Task: estimate the r²SCAN result for a dilute Y impurity in C49-titanium disilicide (remark: it replaces Ti; with a chemical potential of -1.64 eV for the replaced atom).
Answer: enthalpy of dissolution of the solute from its elemental form -0.37 eV

Task: estimate the r²SCAN result for a (100)-oriented Sc2Pt2In surface in P4/mbm (In termination above Pt).
Answer: E_vac − EF 4.24 eV

Q: What does r2SCAN with HSE06 band edges give for a lanthanum vacancy in LaCuSe2 in P21/c (at the defect's most favorable μ limit)?
A: The charge-state +1 formation energy (EF at the VB maximum) is 2.62 eV, the charge-state -1 formation energy (EF at the VB maximum) is 2.71 eV and the charge-state -3 formation energy (EF at the VB maximum) is 3.62 eV.

Q: What does r²SCAN give for a (10-11)-oriented HgCd2O3 surface in R-3m (a half-occupied layer of O termination above Cd)?
A: The E_surf is 0.75 J/m2.